Simulation summary

IrTiSr<sub>2</sub>O<sub>6</sub> (I4/m, no. 87)
functional: MACE-MPA-0 (machine-learned potential)
atomic volume: 12.5 A^3/atom

CuCaOS (Pmmm, no. 47)
functional: MACE-MPA-0 (machine-learned potential)
atomic volume: 16.7 A^3/atom